DFT results

Sr2La2O2Te3 (C2/m, no. 12) was studied in DFT-PBEsol, where its average electron effective mass equals 0.46 m0. Within DFT (LDA), GaAl2B2N5 (Imm2, no. 44) (remark: doubtful: it includes the strain energy of another functional's geometry) is found to have a formation energy of -1.19 eV atom⁻¹. Li2ZnSiSe2S2 (C2, no. 5) was studied in DFT-HSE06 (remark: without LO-TO splitting), where its highest Γ-point phonon frequency equals 508 cm⁻¹. Ca2OS (R-3m, no. 166) was studied in DFT (LDA), where its elastic modulus C13 equals 52.18 GPa, its elastic modulus C33 equals 159.9 GPa, its elastic modulus C44 equals 68.65 GPa, its Voigt-Reuss-Hill Poisson ratio ν_VRH equals 0.236, its isotropic aggregate V_P equals 7.222 km/s and its polycrystalline transverse sound velocity equals 4.246 km/s. Li6Cl2I3Br (P1, no. 1) was studied in DFT-r2SCAN, where its density equals 2.933 g/cm^3, its mean nearest-neighbor separation equals 2.490 Å, its unit cell dimension a equals 7.295 Å, its lattice parameter b equals 7.302 Å, its lattice constant c equals 7.383 Å and its average distance from I to its 4 nearest neighbors equals 2.758 Å. BaV2PdO8 (P-3) (+1% biaxial strain in the (11-20) plane) was studied in DD-RSH-CAM, where its computed minimum direct energy gap equals 4.548 eV. Within DFT-HSE06, ZnIn2HfO6 (R3, no. 146) (on the lattice of ZnIn2GeO6) is found to have a computed minimum direct energy gap of 4.489 eV. Experiment gives SiO2 (quartz, P3121) at ambient pressure a thermal conductivity of 7.5 W/(m K) (298 K) and a thermal conductivity of 6.19 W/(m K) (in the basal plane, 323 K). Experiment gives SiO2 (α-quartz, P3121) at ambient pressure a thermal conductivity of 8.8 W/(m K) (single crystal, along c, 350 K). Within DFT-PBEsol, alpha-quartz SiO2 (P3221) (at 8 GPa) is found to have a min. optical phonon freq. at Γ (imag. as negative) of 146.2 cm⁻¹, an average κ_L at room temperature of 12.39 W/m·K, an in-plane (⊥ c) lattice thermal conductivity at room temperature of 8.353 W/m·K, a phonon thermal conductivity along the c-axis at room temperature of 20.45 W/m·K and a Tr(κ_L)/3 at room temperature with zero isotopic mass variance of 12.43 W/m·K.